{"formula": "Au(001) on Ti-terminated Ti5Si3(0001)", "xc": "r2SCAN+rVV10", "remark": "this method failed its lab check", "work of separation [J m⁻²]": 3.70, "W_adh (upper limit 2 × metal surface energy) [J m⁻²]": 2.79, "wetting angle [degrees]": 0}
{"formula": "cubic ZrIr3(110)/tetragonal Nb5Se4(100)", "xc": "r2SCAN+rVV10", "work of separation [J m⁻²]": 2.58, "shortest interfacial contact distance [Å]": 2.42, "work function difference (film minus the substrate) [eV]": 0.67}